HSE06 on r²SCAN geometries run on amorphous mixed oxide of indium, gallium and zinc in the atomic proportions 2:1:3, Zn atom (bonded to 4 O and 1 H; to 5 O without the defect; 1.78 Å from the defect) at an O vacancy with one H 2.6 Å away (charge -1; as H on metal; the missing O was bonded to 3 In and 1 Zn; the metals nearest to the vacant site are In at 1.8 Å, Zn at 2.3 Å, In at 2.3 Å, In at 2.6 Å and Zn at 2.8 Å) (remark: such values missed their lab check; a learned potential made the glass; it may ionize in a larger cell; metals trap two of the electrons, and in HSE06 such forms are almost never as stable as charge +1) finished: ⁶⁷Zn quadrupolar coupling constant C_Q = 18.1 MHz
LAK on r²SCAN geometries run on amorphous In-Zn mixed oxide with a molar In-to-Zn ratio of 2:1, H atom (neighbours In at 1.86 Å (which has 5 O), Zn at 2.21 Å (4 O); nearest O at 2.61 and 2.83 Å) at an O vacancy holding two H (charge +2; as one H on metal and a hydroxyl; the missing O was bonded to 2 In and 2 Zn; nearest metals Zn at 2.2 Å, In at 2.2 Å, Zn at 2.3 Å, In at 2.6 Å and In at 2.9 Å) (remark: such values missed their lab check, which had only other elements; a learned potential made the glass; includes a lasting rearrangement of the glass) finished: ²H quadrupole coupling C_Q (eQV_zz/h) = 0.041 MHz, electric field gradient asymmetry parameter = 0.03
rev-vdW-DF2 run on reaction Nb(CH3)3Cl2* → Nb(CH3)2Cl2* + CH3* on Si-terminated NbSi2(10-12) precovered with 6.5 CH3 per nm², 1.53 nm² cell (remark: this method missed its lab check on clean surfaces' barriers; the surface itself rearranges; the barrier may be far too high, as the path may not begin at the reactant's lowest pose; the saddle has no imaginary mode on a rigid slab; the layer rearranges into a higher form than its reference, and a lower one may exist; may include a further rebuilding of the surface) finished: Ea from the adsorbed reactant = 1.50 eV
B2GP-PLYP-D3(BJ)//ωB97X-D3(BJ) run on gas-phase dissociative electron attachment e⁻ + RhCp(vtms)(CO) → Rh(vtms)(CO) + Cp⁻, vtms: vinyltrimethylsilane (remark: not checked against measurements) finished: reaction threshold energy from thermochemistry at 0 K = 2.06 eV
DFT-r2SCAN run on amorphous In-Ga mixed oxide with a molar In-to-Ga ratio of 1:2, O atom (bonded to 3 In at 2.03 to 2.20 Å), defect-free, quenched sample 7 (remark: such values missed their lab check; a learned potential made the glass) finished: ¹⁷O quadrupolar coupling constant C_Q = 5.62 MHz, electric field gradient asymmetry parameter = 0.59
r²SCAN on r²SCAN+rVV10 geometries run on glassy GeSe, reaction Ge-Ge + HF → Ge-F + H-Ge of one molecule with one Ge-Ge bond, at one 2.5 Å bond picked as typical, with the attacked Ge bonded to 2 Se and 2 Ge, and the leaving Ge to 2 Se and 2 Ge at angles of 92°, 99° and 144° to the bond (remark: not checked against measurements; a learned potential made the glass) finished: reactant complex energy with respect to the isolated molecule and the empty glass = -0.35 eV
G0W0@ωB97X-D3(BJ)//ωB97X-D3(BJ) run on gaseous IrCp(cod), name: (1,5-cyclooctadiene)(cyclopentadienyl)iridium (remark: not checked against measurements) finished: electron binding energy of occupied level 13, numbered downward from the highest with degenerate levels taken together = 14.1 eV, electron binding energy of occupied level 14, numbered downward from the highest with degenerate levels taken together = 14.8 eV, electron binding energy of occupied level 15, numbered downward from the highest with degenerate levels taken together = 15.2 eV, electron binding energy of occupied level 16, numbered downward from the highest with degenerate levels taken together = 16.1 eV, electron binding energy of occupied level 17, numbered downward from the highest with degenerate levels taken together = 16.7 eV, electron binding energy of occupied level 18, numbered downward from the highest with degenerate levels taken together = 17.7 eV
rev-vdW-DF2//r²SCAN+rVV10 run on fluorinated α-Al2O3(0001), θ(F) = 10.2 nm⁻², reaction Al* + F* + SiCl4(g) → AlCl* + SiFCl3(g) at a top Al atom (originally bonded to 3 F and 3 O), in a rebuilt form of the surface, 1.37 nm² cell (remark: not checked against measurements; the surface has many rebuilt forms, and lower ones may exist) finished: reaction energy for uptake of the ligand = -0.45 eV